Computed values

1. VRu<sub>2</sub> (Immm): MS2 DOS near E<sub>F</sub> (about ±0.2 eV) 1.280 states/eV per atom, ⟨v<sub>F</sub>⟩ 3.412 10⁵ m/s
2. ScRh<sub>3</sub> (P6<sub>3</sub>/mmc): DFT-HSE06 DOS near E<sub>F</sub> (about ±0.2 eV) 0.440 states/eV per atom, polycrystalline shear modulus in the Voigt-Reuss-Hill approximation 96.24 GPa, Hill Young's modulus E<sub>H</sub> 249.8 GPa, C<sub>11</sub> 349.3 GPa, C<sub>12</sub> 142.3 GPa, C<sub>13</sub> 117.1 GPa
3. W<sub>2</sub>RuAl (Cmmm): rSCAN DOS near E<sub>F</sub> (about ±0.2 eV) 0.775 states/eV per atom
4. Ni<sub>3</sub>CuAl<sub>4</sub> (P4/mmm): DFT-PBEsol DOS near E<sub>F</sub> (about ±0.2 eV) 0.315 states/eV per atom, polycrystalline shear modulus in the Voigt-Reuss-Hill approximation 70.57 GPa, Hill Young's modulus E<sub>H</sub> 184.9 GPa, C<sub>11</sub> 205.3 GPa, C<sub>12</sub> 142.5 GPa, C<sub>13</sub> 142.0 GPa
5. Ni2SnSb (P-6m2), +2.4% biaxial strain in the (0001) plane, other dimensions held: DFT-PBEsol DOS near E<sub>F</sub> (about ±0.2 eV) 0.520 states/eV per atom, ⟨v<sub>F</sub>⟩ 6.342 10⁵ m/s, unscreened plasma energy averaged over polarisation directions 6.099 eV, basal-plane Drude plasma energy ħω_p 6.763 eV, intraband plasma frequency ω<sub>p</sub> (E ∥ c) 4.487 eV, mean ρ<sub>0</sub> × λ over crystal directions 9.885 10⁻¹⁶ Ω m²
6. Ti<sub>4</sub>AsN<sub>2</sub>S (P-6m2): DFT-PBEsol DOS near E<sub>F</sub> (about ±0.2 eV) 0.336 states/eV per atom, polycrystalline shear modulus in the Voigt-Reuss-Hill approximation 132.0 GPa, Hill Young's modulus E<sub>H</sub> 324.0 GPa, C<sub>11</sub> 343.0 GPa, C<sub>12</sub> 104.9 GPa, C<sub>13</sub> 132.1 GPa
7. PtAl7 (P2/m): SCAN DOS near E<sub>F</sub> (about ±0.2 eV) 0.346 states/eV per atom
8. ordered Ba<sub>0.5</sub>Sr<sub>0.5</sub>PtGaSn<sub>2</sub> (Amm2): rMS-RPBEl DOS near E<sub>F</sub> (about ±0.2 eV) 0.323 states/eV per atom
9. Zr2ZnN (R-3m): DFT-r2SCAN DOS near E<sub>F</sub> (about ±0.2 eV) 0.474 states/eV per atom, ⟨v<sub>F</sub>⟩ 3.825 10⁵ m/s, polycrystalline shear modulus in the Voigt-Reuss-Hill approximation 73.78 GPa, Hill Young's modulus E<sub>H</sub> 187.3 GPa, C<sub>11</sub> 276.1 GPa, C<sub>12</sub> 68.68 GPa
10. Hf<sub>2</sub>V<sub>2</sub>C<sub>3</sub>N (Pmmm), in the unit cell of Hf<sub>2</sub>Ta<sub>2</sub>C<sub>3</sub>N: DFT-HSE06 DOS near E<sub>F</sub> (about ±0.2 eV) 0.283 states/eV per atom
11. Ca3MgN (Pm-3m): SOGGA DOS near E<sub>F</sub> (about ±0.2 eV) 0.711 states/eV per atom, polycrystalline shear modulus in the Voigt-Reuss-Hill approximation 30.66 GPa, Hill Young's modulus E<sub>H</sub> 75.05 GPa, C<sub>11</sub> 81.79 GPa, C<sub>12</sub> 27.08 GPa, C<sub>44</sub> 33.08 GPa
12. HfZr3Zn4 (Im-3m): DFT-PBEsol DOS near E<sub>F</sub> (about ±0.2 eV) 0.260 states/eV per atom, polycrystalline shear modulus in the Voigt-Reuss-Hill approximation 51.13 GPa, Hill Young's modulus E<sub>H</sub> 134.4 GPa, ν<sub>H</sub> 0.315, polycrystalline longitudinal sound velocity 4.753 km s⁻¹, polycrystalline transverse sound velocity 2.472 km s⁻¹
13. Hf2ZrIn (P4/mmm): AM05 DOS near E<sub>F</sub> (about ±0.2 eV) 0.830 states/eV per atom, ⟨v<sub>F</sub>⟩ 3.584 10⁵ m/s
14. CdLaYAl (F-43m): LAK DOS near E<sub>F</sub> (about ±0.2 eV) 0.643 states/eV per atom, ⟨v<sub>F</sub>⟩ 3.788 10⁵ m/s
15. Zr<sub>2</sub>Nb<sub>2</sub>CN<sub>3</sub> (Cmmm): HSEsol DOS near E<sub>F</sub> (about ±0.2 eV) 0.268 states/eV per atom
16. WPt<sub>2</sub> (Cmcm): DFT-HSE06 DOS near E<sub>F</sub> (about ±0.2 eV) 0.306 states/eV per atom
17. ordered Sn<sub>0.5</sub>Ge<sub>0.25</sub>Si<sub>0.25</sub>As (I-42m): r²SCAN+SOC DOS near E<sub>F</sub> (about ±0.2 eV) 0.360 states/eV per atom
18. SrAg<sub>2</sub>Zn<sub>2</sub> (I4/mmm): WC DOS near E<sub>F</sub> (about ±0.2 eV) 0.441 states/eV per atom
19. Ag<sub>2</sub>ZnPbTe<sub>4</sub> (I-42m), under an applied pressure of 3 GPa: DFT-PBEsol DOS near E<sub>F</sub> (about ±0.2 eV) 0.305 states/eV per atom
20. ZrInSn<sub>2</sub> (P4/mmm): optB88-vdW DOS near E<sub>F</sub> (about ±0.2 eV) 0.724 states/eV per atom, ⟨v<sub>F</sub>⟩ 5.338 10⁵ m/s
21. CuInSb (P4/nmm): DFT-HSE06 DOS near E<sub>F</sub> (about ±0.2 eV) 0.384 states/eV per atom
22. FeV<sub>2</sub>S<sub>6</sub> (C2/m): DFT (LDA) DOS near E<sub>F</sub> (about ±0.2 eV) 0.541 states/eV per atom
23. Mn2CoSn (F-43m), +2.4% uniaxial strain along [111]: DFT-PBEsol (remark: doubtful) DOS near E<sub>F</sub> (about ±0.2 eV) 1.057 states/eV per atom, ⟨v<sub>F</sub>⟩ 1.058 10⁵ m/s, spin polarisation of the electronic states near the Fermi level 80.15 %, largest single-site spin moment (m<sub>max</sub>) 2.999 μ_B, ΔE vs. the undeformed cell 4.849 meV/atom, uniaxial stress (tension positive) 5.127 GPa
24. ordered Hf<sub>0.5</sub>Zr<sub>0.5</sub>Ag (P4mm): TASK DOS near E<sub>F</sub> (about ±0.2 eV) 0.494 states/eV per atom, ⟨v<sub>F</sub>⟩ 4.898 10⁵ m/s
25. Au2PdSn (R3m): DFT-PBEsol DOS near E<sub>F</sub> (about ±0.2 eV) 0.412 states/eV per atom, ⟨v<sub>F</sub>⟩ 8.154 10⁵ m/s, C<sub>11</sub> 129.4 GPa, C<sub>12</sub> 132.3 GPa, C<sub>13</sub> 93.67 GPa, C<sub>33</sub> 134.4 GPa
26. InSbTe<sub>3</sub> (R3m), strained +4.5% in shear between [1-100] and [0001]: rVV10 DOS near E<sub>F</sub> (about ±0.2 eV) 0.161 states/eV per atom, ΔE vs. the undeformed cell 0.412 meV/atom, shearing stress 0.101 GPa
27. V2Ru5Ir (Amm2): DFT (LDA) DOS near E<sub>F</sub> (about ±0.2 eV) 1.329 states/eV per atom
28. Pt<sub>4</sub>Cu (I4/m): r²SCAN+D3(BJ) DOS near E<sub>F</sub> (about ±0.2 eV) 1.151 states/eV per atom
29. Zr3IrAu2Zn3 (P-62m): DFT-PBEsol DOS near E<sub>F</sub> (about ±0.2 eV) 0.655 states/eV per atom, polycrystalline shear modulus in the Voigt-Reuss-Hill approximation 53.96 GPa, Hill Young's modulus E<sub>H</sub> 144.2 GPa, C<sub>11</sub> 253.2 GPa, C<sub>12</sub> 112.3 GPa, C<sub>13</sub> 124.3 GPa
30. TiNbAlC (P6<sub>3</sub>mc): DFT-PBEsol DOS near E<sub>F</sub> (about ±0.2 eV) 0.341 states/eV per atom, polycrystalline shear modulus in the Voigt-Reuss-Hill approximation 121.1 GPa, Hill Young's modulus E<sub>H</sub> 293.1 GPa, total energy with respect to the P-6m2 structure 0.97 meV/atom, ν<sub>H</sub> 0.210, polycrystalline longitudinal sound velocity 7.846 km s⁻¹
31. Zr<sub>2</sub>ZnAl (P4/mmm): DFT-HSE06 DOS near E<sub>F</sub> (about ±0.2 eV) 0.718 states/eV per atom, ⟨v<sub>F</sub>⟩ 3.499 10⁵ m/s
32. HgTe (P6<sub>3</sub>/mmc): DFT-r2SCAN DOS near E<sub>F</sub> (about ±0.2 eV) 0.414 states/eV per atom, ⟨v<sub>F</sub>⟩ 6.388 10⁵ m/s